Computed values

Task: estimate the rev-vdW-DF2 result for the Al/Rh-terminated RhAl(110) surface with adsorbed Al(N(CH₃)₂)2Cl (remark: this method missed its lab check).
Answer: adsorption energy (negative if bound) -2.75 eV and formation energy (against Al(s), CH4(g), NH3(g), HCl(g) and H2(g)) -0.57 eV